DFT results

Compound	Space group	Case	Theory	Electron work function [eV]	experiment
Hf2NiAl3	R-3m	(11-23) facet, no spin	DFT (r2SCAN)	4.09	-
Nb3W	Fm-3m	(211) surface	DFT (r2SCAN)	3.82	-
Pt3Cd	Cmmm	(0 0 1) facet	DFT (r2SCAN)	4.65	-
CeIr3B2	P6/mmm	(11-21) facet	DFT (r2SCAN)	4.18	-
SrAg	Pnma	(1 0 1) facet	DFT (r2SCAN)	2.64	-
RbCeCuTe4	P4/nmm	(1 1 1) facet	r²SCAN+rVV10	4.21	-
Sc2Hf3N4	P-3m1	(10-14) facet	DFT (r2SCAN)	2.49	-
AuZnAl	F-43m	(1 1 0) facet	DFT (r2SCAN)	4.46	-
eta2-CuAl	C2/m	(5 1 -1) facet	DFT (PBEsol)	4.65	-
Pt2Si (diplatinum silicide)	I4/mmm	(2 1 3) facet	RPBE	4.98	Pt2Si (I4/mmm): work function = 5.6 eV
PrAuSb2	P4/nmm	(1 0 1) facet	r²SCAN+rVV10	4.43	-
Ag2P3O9	P63/mcm	(20-21) surface	DFT (r2SCAN)	7.36	-
Ca2PtCu	P21/m	(1 0 0) facet	DFT (r2SCAN)	2.42	-
NbAu	P4/nmm	(1 1 0) facet	DFT (r2SCAN)	4.68	-
Y2PS	R-3m	(10-14) facet	DFT (r2SCAN)	2.68	-
Y3SiN2	P63/mmc	(21-30) facet	DFT (LDA)	2.63	-
Pt5S4	P21/c	(1 0 -2) facet	r²SCAN+rVV10	5.40	-
C15 HfFe2	Fd-3m	(2 1 1) facet	DFT (r2SCAN)	3.93	-
NdZnIn	P63/mmc	(11-24) surface	DFT (r2SCAN)	3.56	-
NiGeSb	P21/c	(100) surface, no spin	RPBE	4.48	-
Fe6Co	R-3m	(21-37) facet	DFT (r2SCAN)	4.14	-
CaCr4C4	I4/m	(130) surface	DFT (r2SCAN)	3.57	-
Zr4PdGa	P4/mcc	(111) surface	DFT (r2SCAN)	3.78	-
La2Pt2O7	Fd-3m	(211) surface	DFT (r2SCAN)	4.85	-
Gd2Sb	I4/mmm	(110) surface	r²SCAN+rVV10	3.42	-
Nb3N2	C2/m	(131) surface	DFT (r2SCAN)	3.27	-
ordered RhIn0.5Ga0.5	P4/mmm	(1 0 3) facet	DFT (r2SCAN)	4.57	-
Sr2RuNbO6	I4/m	(1 0 0) facet	DFT (r2SCAN)	4.18	-
Fe8Ga	R-3	(0001) facet	DFT (r2SCAN)	4.11	-
BaTi2As2O	P4/mmm	(1 0 2) facet	DFT (LDA)	3.35	-
Ta2S	P4/nmm	(001) surface	r²SCAN+rVV10	3.90	-
TaNb6Au	Pm-3	(2 1 0) facet	DFT (r2SCAN)	3.91	-